We ran LDA on a sheet of Pt2STe (+1% uniaxial strain along a shortest lattice vector) and found that its density of states within about 0.2 eV of the Fermi level is 0.552 states/eV per atom, its energy relative to the unstrained cell is 0.366 meV/atom and its uniaxial stress, positive in tension is 0.426 N/m.
When PbSn (R-3m) (-3% biaxial strain in the (10-10) plane) is calculated with PBE (remark: without LO-TO splitting), the top optical phonon is 86 cm-1.
When Na2H3CO4F (P2_1/m) ((010) biaxial strain, ε = +2%) is calculated with HSE06@PBE, the calculated band gap is 7.04 eV.
We ran MACE-MPA-0 (machine-learned potential) on ZrAl3 (Pm-3m) (in the RhAl3 lattice) and found that its lowest optical phonon at the zone centre (negative if imaginary) is 287.2 cm⁻¹.